## K2Co2O3F2 (space group Cm)
PBE+U results
lattice constant a: 11.15 Å
lattice constant b: 8.331 Å
lattice constant c: 6.697 Å
β of the conventional cell: 90.60 °

## NbWTi2O8 (space group Immm, no. 71), +4.5% uniaxial strain along [100]
PBEsol results
volume: 11 Å³/atom